Simulation summary

Ce3ZrO8 in Pm-3m
functional: MACE-MPA-0 (machine-learned potential)
shear modulus (Hill average): 64.40 GPa
Young's modulus (Hill average): 173.4 GPa
highest zone-centre vibration of the computed cell: 577.8 cm⁻¹
Poisson's ratio (Hill average): 0.347
longitudinal speed of sound in a polycrystal: 6.351 km/s
transverse speed of sound in a polycrystal: 3.077 km/s